DFT results

indium monosulfide, freestanding sheet, uniaxial ε = -1.2% along the shortest lattice translation
functional: r2SCAN
IP: 6.70 eV

molybdenum ditelluride, freestanding sheet
functional: PBEsol
IP: 4.93 eV

SnPt2S2Te3Se, freestanding sheet
functional: r²SCAN+rVV10
remark: doubtful
IP: 5.58 eV

SnBiScTe4, sheet
functional: vdW-DF
remark: doubtful
IP: 4.58 eV

antimony selenide, freestanding sheet
functional: PBE+D3(BJ)
IP: 5.38 eV

GaS, sheet
functional: PBE
IP: 6.19 eV

Ga2Se2Te, sheet, on the lattice of Sb2Se2Te
functional: r2SCAN
remark: doubtful
IP: 6.18 eV

Bi3SbSe6, sheet
functional: PBE
IP: 5.72 eV

PbCdBr4, sheet, -0.5% biaxial strain in its plane
functional: PBE
IP: 6.75 eV

aluminum monoselenide, freestanding sheet, uniaxial ε = +1.5% along the shortest lattice translation
functional: HSE06@PBE
IP: 5.49 eV

chromium germanium telluride, freestanding sheet, strained +1.2% along both in-plane axes
functional: r2SCAN
IP: 5.25 eV

lead(II) oxide, freestanding sheet, +2.4% in-plane uniaxial strain perpendicular to the shortest lattice vector
functional: HSE03
IP: 5.29 eV

ordered InTe0.5Se0.5, freestanding sheet
functional: r2SCAN
remark: doubtful
IP: 5.67 eV

bismuth telluroiodide, freestanding sheet
functional: r2SCAN
remark: doubtful
IP: 5.86 eV

zirconium diselenide, freestanding sheet, +1.5% in-plane uniaxial strain perpendicular to the shortest lattice vector
functional: PBEsol
IP: 5.54 eV

ordered HfS0.5Se1.5, freestanding sheet, strained +1.5% along both in-plane axes
functional: PBE
IP: 5.82 eV

SbAsSeTe2, freestanding sheet, in the unit cell of SbScSeTe2
functional: PBE
IP: 5.02 eV

Hf2PtS5Se, sheet, +2% uniaxial strain in its plane, at right angles to a shortest lattice vector
functional: r2SCAN
remark: doubtful
IP: 6.24 eV

GeBiSbTe4, sheet, +2% biaxial strain in its plane
functional: HSE06@PBE
remark: doubtful: the k-points may have missed a band edge, or a crossing of bands
IP: 5.61 eV

BiSbS3, freestanding sheet
functional: r2SCAN
remark: doubtful
IP: 6.34 eV

TiSnS4, freestanding sheet
functional: HSEsol
IP: 7.03 eV

Hf3SnS8, freestanding sheet
functional: HSEsol
IP: 7.10 eV

Cd2ZnCl6, freestanding sheet, strained +1.2% along both in-plane axes
functional: PBE+D3
IP: 7.99 eV

ScSnSbTe4, freestanding sheet
functional: HSE06
remark: doubtful
IP: 4.44 eV

PtS2, sheet
functional: rSCAN
IP: 6.72 eV

MoSSe, freestanding sheet
functional: HSE06
remark: doubtful
IP: 5.69 eV

ordered GeAs0.5P0.5, freestanding sheet
functional: LDA
remark: doubtful
IP: 5.55 eV

Mo2SSe3, sheet, +2% uniaxial strain along a shortest lattice vector
functional: r2SCAN
remark: doubtful
IP: 5.54 eV

tin monoxide, freestanding sheet, strained -1.6% along both in-plane axes
functional: PBE+D3
IP: 5.33 eV

Hf6S10TeSe, freestanding sheet, strained +3% along both in-plane axes
functional: HSE06
IP: 6.45 eV

HfPtS2Se2, sheet
functional: r2SCAN
IP: 5.85 eV

indium monotelluride, freestanding sheet, in the unit cell of InSe
functional: PBE
IP: 5.00 eV